First-principles data

When a Ca<sub>7</sub>Cd<sub>2</sub>S<sub>6</sub>Se<sub>3</sub>(0001) slab [P-3m1] is calculated with r²SCAN+rVV10, the γ<sub>surf</sub> is 0.8 J/m². We ran r²SCAN+rVV10 on FSbTh [P-6m2] and found that its volume is 23 Å^3/atom.